PBE0-D3(BJ) on r2SCAN+rVV10 geometries predicts that the reaction Zn-O + NH3 → Zn-NH2 + H-O of one molecule with one Zn-O bond in ZnSnO₃ glass (at one 1.91 Å bond picked as typical, with the attacked Zn bonded to 4 O, and the leaving O to 2 Zn and 1 Sn at angles of 103° and 117° to the bond) (remark: barely checked against measurements; a learned potential made the glass; other bonds change too; probably about 0.2 eV too low, to judge by coupled cluster on molecules; the search is unsure in glasses with a metal; includes a lasting rearrangement of the glass) has a TS energy (relative to the isolated molecule and bare glass) of 1.32 eV.
r2SCAN ΔSCF on r2SCAN+rVV10 geometries gives an O atom (bonded to H and C; donating an H bond to O) of intact adsorbed acetic acid on clean β-Ga₂O₃(010) surface (coverage 0.73 per nm²) (remark: not checked against measurements; the surface is metastable, as it has a lower form; at best metastable, as a reacted form is lower; a bond of the surface opens) an O 1s core-electron binding energy shift (ΔCEBE) relative to the O with bonded neighbours H and C in AcOH vapour of -2.62 eV, an initial-state O 1s binding-energy shift referenced to O with H and C neighbors in gas-phase AcOH of -0.93 eV and a screening part of the O 1s BE shift vs. the O with H and C neighbors in gaseous AcOH of -1.69 eV.
LAK with a full core hole on r2SCAN geometries predicts that a hydroxyl's O at interstitial H (charge +1) in amorphous In-Ga-Zn oxide (In:Ga:Zn = 5:1:6) (remark: such values missed their lab check; a learned potential made the glass; some sites aren't minima in HSE06; some sites include a lasting rearrangement of the glass) has a spectral center of mass of the oxygen K-edge XAS within 528–548 eV, after 1 eV broadening and alignment to the measured ZnO peak, mean over the 7 oxygen sites 3-fold coordinated by indium of 539.25 eV, a center of gravity of the O K-edge absorption between 528 and 548 eV, averaged over the 8 sites with 1 In and 2 Zn nearest neighbors (1 eV broadening, calibrated against the experimental ZnO peak) of 539.30 eV, an O K-edge XAS onset shift vs. the same atom without the defect (mean of 30 sites) of 1.95 eV, a minimum signed shift among 30 sites of the O K-edge NEXAFS onset from that of the same atom in the defect-free cell of 1.01 eV, a change in onset energy of an atom's O K-edge absorption on introducing the defect, highest of 30 sites of 2.55 eV and an O K-edge NEXAFS onset shift scatter (1σ, N = 30 sites) of 0.34 eV.
r2SCAN on HSE06 geometries predicts that a vanadium-for-Hf substitution in monoclinic hafnium oxide (P2₁/c) (charge 0, spin 1/2, about C1 symmetry, nucleus: O with 1 V at 1.84 Å and 2 Hf at 2.14 to 2.18 Å, 1.84 Å from the atom with the most spin) has an eQV_zz/h at the ¹⁷O nucleus of -2.38 MHz and a Voronoi atomic spin population ρ of -0.014 electrons.
r2SCAN on r2SCAN+rVV10 geometries predicts that a B atom (in BH3; bonded to 3 H, and to C and Si of the surface) of reacted BH3 (turned into CH6B (with CH3 from the slab, on Si)) on TMS-functionalized α-cristobalite SiO₂(101) with 2.4 O-TMS and 2.4 OH per nm² (coverage 0.61 per nm²) (remark: one of several forms of this termination; other products may be lower) has a ground-state partial charge on B from Bader analysis of 1.78 e, a QTAIM charge of B in the presence of the core hole, including the hole's charge of -0.02 e and a change in adsorbate Bader electron population from the ground state to the core-hole state (overestimates electron transfer) of 1.00.
r2SCAN+rVV10//rev-vdW-DF2 predicts that the reaction Mo(NH2)(PF3)5* → Mo(NH2)(PF3)4* + PF3* on Mo/N-terminated β-Mo2N(001) (remark: this method puts whole depositions too far uphill) has a reaction energy at infinite separation of the adsorbed species of -2.94 eV.
DFT-HSE06 predicts that H on P's site in InAlP2 (P-4m2) has a nearest-neighbour distance dNN of H (neighbour: Al), charge -2 of 1.58 angstrom and an off-center distance of the H dopant, charge state -2 of 1.09 angstrom.
DFT-r2SCAN predicts that GaAlAs₂:Si (P-4m2, 12.5% of Ga sites, [Si] = 1.4×10²¹ cm⁻³) (ordered alloy, periodic array of neutral dopants, at the undoped r2SCAN lattice, no spin-orbit coupling) (remark: not checked against measurements) has a dopant-induced shift of the lowest CBM sublevel of -0.293 eV, an unfolded spectral weight of the lowest component of the split conduction band minimum of 47 %, a change in energy on doping of the second-lowest level arising from the conduction band edge splitting of -0.096 eV and a spectral weight carried by the second-lowest level arising from the conduction-band-edge splitting of 49 %.
DFT-r2SCAN gives Al on N's site in a stack of amorphous Ta₂O₅ between TiN(001) electrodes with 5.2 more O per nm² (1.5 Å from the electrode's outer plane at interface 1, at a site bonded to 5 Ti, 8.6×10¹³ per cm²) (remark: one site in one model; the defect moves or rebonds away from this site; includes a wider rearrangement of the stack; not checked against measurements) a formation energy at the electrode's Fermi level (against fcc Al and N2 molecules) of 1.67 eV.
optB88-vdW//rev-vdW-DF2 gives the reaction Ti(CH3CH(CH3)O)3(CH3C(CH3)O)* → Ti(CH3CH(CH3)O)3* + CH3C(CH3)O* on Si/Ti-terminated C54-TiSi2(131) (axes a < b < c) (remark: the same calculation in rev-vdW-DF2 missed its lab check) an energy barrier for the surface reaction from the adsorbed initial state of 0.81 eV.
optB88-vdW//rev-vdW-DF2 gives HCOOH* dissociation to COOH* and H* on the Rh(111) surface at a Cp precoverage of 1.9 nm⁻² (1.57 nm² cell) (remark: the same calculation in rev-vdW-DF2 missed its lab check on clean surfaces' barriers; the clean surface's cell may differ in width; the clean surface's value is doubtful) a ΔEa,app (covered − clean), with gas-phase reference states of 0.02 eV.
HSE06 ΔSCF on r2SCAN+rVV10 geometries gives an O atom (bonded to C, and to Al of the surface) of intact adsorbed acetic acid on F-covered AlN(0001) (3 F per 4 topmost Al) (coverage 1.00 per nm²) (remark: its lab check passed, but had no case like this; the slab has an unscreened polarization field; the slab's own field lowers the top's lines by roughly 0.55 eV against the substrate's; a bond of the surface opens) an O 1s core ionization energy (relative to the vacuum level of the surface with no adsorbate, calibrated using one experimental peak) of 540.15 eV.
r2SCAN ΔSCF on r2SCAN+rVV10 geometries predicts that a Co atom (in C12H10Co2O6; bonded to 6 C and Co) of reacted dicobalt hexacarbonyl tert-butylacetylene (rearranged) on Mo(110)-(2×1)-O (θ = 1/2, 3-fold hollow sites) (coverage 0.55 per nm²) (remark: its lab check passed, but had no case like this; its calibration, in a metal, may not carry over; other products may be lower; less sure for a transition metal in a compound) has a Co 2p3/2 core-level binding energy (CLBE, Fermi-level reference, aligned to one measured peak) of 780.52 eV.
DFT-r2SCAN predicts that ZrSi2 (Cmcm) (C49 structure, axes c < a < b, in shear on (010) along [100], other stresses relaxed) has a min. phonon freq. (17.5% shear strain, small-supercell q-points, excl. Γ acoustic modes, imaginary if < 0) of 2.37 THz.
r2SCAN+rVV10 predicts that polar orthorhombic (Pca21) Hf0.5Zr0.5O2 with Sr on 3.12% of the cation sites and compensating vacancies on 1.56% of the O sites ((111) film at +3% biaxial strain, one quasi-random Zr16Hf15SrO63 cell, uniform polarization reversal with the polar and spacer layers swapping roles) has a transition-state cell volume normalised by the number of cation sites of 36.20 Å³ and a calculated energy gap (at the transition state) of 4.2 eV.
r2SCAN+rVV10 gives a shorted metal-ferroelectric-metal structure of Pca2_1 HfO₂(001) with W(110) as top and bottom electrodes (8 cation planes thick, bcc W strained to fit the film, abrupt single-domain model, polarization counted from cubic fluorite, polarized from bottom to top, with one O moved from the film's outermost layer into the electrode at the bottom interface, one per 79 Å², neutral cell) (remark: not checked against measurements) an electron donation from the defect to the bottom electrode (BE) atoms by Bader partitioning of -0.35, a number of electrons accepted from the defect by the atoms of the top electrode itself, from Bader charge analysis of -0.04, a Bader charge of the shifted O atom of -1.18 e and a d_pen of the moved O past the electrode's first metal plane of 0.65 angstrom.
TASK on r2SCAN+rVV10 geometries gives γ-polytype InSe (R3m) where As occupies 2% of the Se sites, dopant density 3.4 × 10²⁰ cm⁻³ (bulk layered crystal, periodic array of neutral dopants, site beside 3 In (in its layer's lower half, along z), at the undoped r2SCAN+rVV10 lattice, site symmetry 3m, no spin-orbit coupling) (remark: the same calculation in HSE06 missed its lab check; another form is close in energy, and other methods may prefer it) a calculated energy gap change of the dopant-free host with an equal number of holes in a homogeneous neutralizing background of 0.011 eV, an increase in the optical gap ΔEg,opt (undoped host, equal hole density in jellium) of 0.478 eV, an optical mass of the pristine host at the same hole density with compensating jellium of 0.528 mₑ and an unscreened plasma energy Ep of the host crystal with the same hole density compensated by jellium instead of dopant ions of 0.942 eV.
rev-vdW-DF2 gives Mo((CH3)3CN)2(N(CH3)2)2 adsorbed on Si-terminated tetragonal MoSi2(112) precovered with 4.8 Cl per nm² (1.65 nm² cell) (remark: this method missed its lab check on clean surfaces; the surface itself rearranges; the layer rearranges into a higher form than its reference, and a lower one may exist; it binds differently on the clean surface) a change in E_ads with respect to the pristine surface (positive = less strongly bound) of 1.45 eV.
DFT-r2SCAN predicts that vacancy-mediated Ti diffusion in ruthenium aluminide (Pm3̄m) (starting from Ti on Ru's site and a vacancy of Ru, whose lowest pair has Ti moved to Al's site, rich limits set by the pure elements or spontaneous vacancies, ignoring other compounds) (remark: this method missed its lab check; an upper bound; diffusion in real samples may be far faster) has a diffusion activation energy at the equilibrium vacancy concentration under Ru-rich conditions of 3.66 eV and a diffusion activation energy at the equilibrium vacancy concentration under Al-rich conditions of 2.23 eV.
r2SCAN+rVV10//rev-vdW-DF2 predicts that the decomposition of adsorbed SiH₃CH₃ to adsorbed SiH₂CH₃ and adsorbed H on silicon-terminated CoSi₂(111) with 16.1 preadsorbed silicon atoms per square nanometer (1.12 nm² cell) (remark: the same calculation in rev-vdW-DF2 missed its lab check on clean surfaces' barriers) has an energy barrier for the surface reaction from the adsorbed initial state of 0.52 eV, an ETS − E(separately adsorbed products) of 1.67 eV and a TS energy vs. gas-phase reactant of 0.26 eV.
ωB97X-D3(BJ) gives the protonolysis reaction MoCl₂I₃(g) + HI(g) → MoClI₄(g) + HCl(g) a ΔS‡(298 K, 1 bar) relative to separated reactants on the doublet surface of -161.4 J/(mol K) and a zero-point energy correction to the activation enthalpy from separated reactants (doublet pathway) of -2.6 kJ/mol.
rev-vdW-DF2 gives the band of the O-H stretch of OH bonded to Ga and Mo (one mode per cell) at the reacting site before the step O-H* + O-MoO2Cl* → (O)2MoO2* + HCl (earlier: MoO2Cl2 binds at O-H and loses Cl as HCl) on amorphous InGaZnO₄ with 6.9 OH/nm² (1.2 nm² cell) (remark: not checked against measurements; one small patch, and a learned potential made the glass) a surface-normal component of the infrared intensity per cell of 15 km/mol.
r2SCAN-D4/SMD//B3LYP-D4 gives the aqueous cleavage of the Cd-Te bond of Cd(OH)(H2O)2-TeH (a cluster model of CdTe) by H3PO4 (3 further explicit waters, etchant at 1 mol/L, a path on which the metal first binds the new group) (remark: this method missed its lab check; a structure keeps a stray imaginary mode; includes the metal's uptake of water; the metal may hold too few waters) a Gibbs free energy of the reactant complex relative to the separated reactants at 25 °C of -55.1 kJ/mol, a G_rel of the 1st TS (forming Cd–O bond, 25 °C, zero at separated reactants) of -44.4 kJ/mol, a free energy at 25 °C of the intermediate with the bond unbroken and a new non-aqua ligand on the metal centre, relative to the isolated reactants of -66.4 kJ/mol, a free-energy barrier height of TS2 vs. free reactants (Cd–O made, Cd–Te broken), 25 °C of -7.1 kJ/mol and a ΔG(separated reactants → product complex) at 25 °C of -11.3 kJ/mol.
DFT-r2SCAN predicts that the Ag–Al complex (AgZn–AlZn) in zinc oxide (charge 0, C1 symmetry, atom: the defect's Al, with 4 O as neighbours) has an Einstein frequency along the stiffest axis (all other atoms fixed) of 544 cm^-1, a second-highest vibrational wavenumber from the single-atom partial Hessian (all other atoms frozen) of 494 cm^-1 and a lowest principal Einstein frequency of the atom with the rest of the lattice held fixed of 487 cm^-1.